First-principles data

1. triclinic Ca2B8O15 (P-1): r2SCAN n-type DOS effective mass 15 m_0, effective conduction band density of states (300 K) 1.4e+21 cm⁻³, ΔE to next CB (same spin) 0.07 eV, separation between Ec↑ and Ec↓ 3.16 eV, mh* 19 m_0, density of states effective mass of holes 8.0 m_0
2. La2USe5 (Pnma): r2SCAN+rVV10 n-type DOS effective mass 1.7 m_0, effective conduction band density of states (300 K) 5.4e+19 cm⁻³, ΔE to next CB (same spin) 0.23 eV, mh* 2.1 m_0, density of states effective mass of holes 3.0 m_0, effective DOS Nv (T = 300 K) 1.3e+20 cm⁻³
3. orthorhombic K2ZrGeS5 (Cmc2_1): r2SCAN+rVV10 n-type DOS effective mass 0.71 m_0, effective conduction band density of states (300 K) 1.5e+19 cm⁻³, energy separation between the two lowest conduction bands 0.21 eV, mh* 1.2 m_0, density of states effective mass of holes 2.7 m_0, effective DOS Nv (T = 300 K) 1.1e+20 cm⁻³
4. trirutile-type lithium hexafluorotitanate: r2SCAN n-type DOS effective mass 33 m_0, effective conduction band density of states (300 K) 4.8e+21 cm⁻³, energy separation between the two lowest conduction bands 0.00 eV, mh* 4.2 m_0, density of states effective mass of holes 3.9 m_0, effective DOS Nv (T = 300 K) 1.9e+20 cm⁻³
5. triclinic barium iron niobium oxide BaFe2Nb4O14 (P-1): r2SCAN+U n-type DOS effective mass 16 m_0, effective conduction band density of states (300 K) 1.7e+21 cm⁻³, ΔE to next CB (same spin) 0.00 eV, mh* 13 m_0, density of states effective mass of holes 11 m_0, effective DOS Nv (T = 300 K) 9.6e+20 cm⁻³
6. double perovskite Sr2MnTeO6 (P2_1/c): r2SCAN+U n-type DOS effective mass 0.46 m_0, effective conduction band density of states (300 K) 7.8e+18 cm⁻³, ΔE to next CB (same spin) 1.47 eV, mh* 1.0 m_0, density of states effective mass of holes 2.3 m_0, effective DOS Nv (T = 300 K) 9e+19 cm⁻³
7. Ac2NTeF (I-4m2): r2SCAN+rVV10 n-type DOS effective mass 0.63 m_0, effective conduction band density of states (300 K) 1.2e+19 cm⁻³, energy separation between the two lowest conduction bands 0.29 eV, mh* 1.3 m_0, density of states effective mass of holes 3.0 m_0, effective DOS Nv (T = 300 K) 1.3e+20 cm⁻³
8. rhombohedral AuOF (R-3): r2SCAN n-type DOS effective mass 3.1 m_0, effective conduction band density of states (300 K) 1.4e+20 cm⁻³, energy separation between the two lowest conduction bands 0.40 eV, mh* 7.6 m_0, density of states effective mass of holes 8.9 m_0, effective DOS Nv (T = 300 K) 6.7e+20 cm⁻³
9. orthorhombic KBBr4 (Pmn2_1): r2SCAN+rVV10 n-type DOS effective mass 2.2 m_0, effective conduction band density of states (300 K) 7.9e+19 cm⁻³, energy separation between the two lowest conduction bands 0.09 eV, mh* 2.8 m_0, density of states effective mass of holes 5.2 m_0, effective DOS Nv (T = 300 K) 2.9e+20 cm⁻³
10. tetragonal LiHgPS4 (I-4): r2SCAN n-type DOS effective mass 0.54 m_0, effective conduction band density of states (300 K) 9.9e+18 cm⁻³, energy separation between the two lowest conduction bands 1.06 eV, mh* 1.2 m_0, density of states effective mass of holes 1.9 m_0, effective DOS Nv (T = 300 K) 6.4e+19 cm⁻³
11. tetragonal ordered Na0.5Li0.5Cl (P4/mmm): r2SCAN n-type DOS effective mass 0.44 m_0, effective conduction band density of states (300 K) 7.3e+18 cm⁻³, energy separation between the two lowest conduction bands 2.06 eV, mh* 2.6 m_0, density of states effective mass of holes 7.1 m_0, effective DOS Nv (T = 300 K) 4.8e+20 cm⁻³
12. tetragonal Rb2UI2Cl4 (I4/mmm): r2SCAN+U n-type DOS effective mass 19 m_0, effective conduction band density of states (300 K) 2.1e+21 cm⁻³, ΔE to next CB (same spin) 0.35 eV, separation between Ec↑ and Ec↓ 0.92 eV, mh* 14 m_0, density of states effective mass of holes 8.3 m_0